First-principles data

1. 3R-tungsten(IV) sulfide, +1.6% [11-20] uniaxial strain: PBE+D3(BJ) energy relative to the unstrained cell 3.071 meV/atom, uniaxial stress, positive in tension 3.578 GPa
2. TaSF2 (No. 123), +2% (001) biaxial strain: DFT (LDA) (remark: doubtful) energy relative to the unstrained cell 14.35 meV/atom
3. SnSi3 (No. 115), +2.25% [110] uniaxial strain: DFT-r2SCAN energy relative to the unstrained cell 3.787 meV/atom, uniaxial stress, positive in tension 2.337 GPa
4. CuCoPtNi (Pmmm), -0.75% biaxial strain in the (100) plane: EAM (force field) energy relative to the unstrained cell 0.682 meV/atom, mean in-plane stress, positive in tension -1.271 GPa
5. HfZr3O8 (P-4m2), +2.4% uniaxial strain along [001]: PET-OMat-S (machine-learned potential) energy relative to the unstrained cell 4.674 meV/atom, uniaxial stress, positive in tension 5.199 GPa
6. scandium orthoaluminate (ScAlO3) (No. 155), +1.2% [0001] uniaxial strain: DFT-PBE energy relative to the unstrained cell 1.127 meV/atom, uniaxial stress, positive in tension 3.101 GPa
7. thorium orthogermanate (ThGeO4) (No. 88), -1.5% (001) biaxial strain: PET-OMat-S (machine-learned potential) energy relative to the unstrained cell 5.536 meV/atom, mean in-plane stress, positive in tension -4.587 GPa
8. Na2HCl (No. 166), -2.4% biaxial strain parallel to (0001), zero out-of-plane strain: DFT-r2SCAN energy relative to the unstrained cell 5.797 meV/atom, mean in-plane stress, positive in tension -1.649 GPa
9. Ga3PAs2 (No. 8), +2% [010] uniaxial strain: MACE-MPA-0 (machine-learned potential) energy relative to the unstrained cell 2.808 meV/atom, uniaxial stress, positive in tension 1.958 GPa
10. B3N2P (No. 44), +1.6% [100] uniaxial strain: GFN1-xTB (tight binding) energy relative to the unstrained cell 3.223 meV/atom, uniaxial stress, positive in tension 8.162 GPa
11. wurtzite aluminium nitride, -0.75% (0001) biaxial strain: PBE+D3(BJ) energy relative to the unstrained cell 1.698 meV/atom, mean in-plane stress, positive in tension -3.542 GPa
12. TaMoCo4Ni2 (No. 38), +1.6% (010) biaxial strain: EAM (force field) energy relative to the unstrained cell 3.477 meV/atom, mean in-plane stress, positive in tension 2.420 GPa